amorphous Si3N4 with 4.3 NH2 and 4.3 NH per nm², reaction [C2H3O2]* + TiCl4 → Cl* + [C2H3O2]TiCl3 at a full inhibitor layer of acetic acid (bound by AcOH + NH2* → C2H3O2* + NH3; 4.3 per nm²), less one molecule per cell,, 1.16 nm² cell by r2SCAN+rVV10 (remark: one patch of a glass that a learned potential made; the slab has a lower form) → reacting Ti-O distance at the transition state 2.08 Å, reacting Cl-Si distance at the transition state 2.31 Å, reacting Ti-Cl distance at the transition state 2.50 Å, reacting O-Si distance at the transition state 2.10 Å